At the r2SCAN+U level, BaCuO2 in C2 shows an energy of formation of -1.64 eV/atom.

According to r2SCAN+U+rVV10, MnGeTeO6 in P6_322 has a largest atomic moment of 4.37 μB, a magnetisation of 0.00 T and a lead of parallel spins over the best other order of -3 meV per magnetic atom.

At the r2SCAN meta-GGA level, BaLaNbO5 in P-1 shows an energy of formation of -3.34 eV/atom.

According to r2SCAN meta-GGA, Sm2MnCo3Si4 in P-4m2 has a density of 6.95 g/cm³, an energy above competing phases of 13 meV/atom and a states at Fermi level of 0.38 per eV per atom.

At the r2SCAN meta-GGA level, Y2Mn3Si in R-3m shows a net moment of 0.00 μB/atom.

According to DFT (PBEsol), Cr7Ge in P-4m2 has an energy of formation of 0.01 eV/atom.

At the r2SCAN+U level, Mg3Pd5Ti3O19 in P-1 shows a bulk modulus of 94 GPa.

At the r2SCAN meta-GGA level, a Nb4V3Mn11(01-11) slab in P-3m1 shows a surface energy of 2.23 J/m2.